interface of In0.5Al0.5As0.75Sb0.25 with GaSb on GaSb(001); HSE06+SOC; conduction band offset ΔE_c (positive if lower in In0.5Al0.5As0.75Sb0.25) 0.240 eV; valence band offset ΔE_v (positive if lower in GaSb) -0.544 eV; computed bandgap of In0.5Al0.5As0.75Sb0.25 0.894 eV; computed bandgap of GaSb 0.589 eV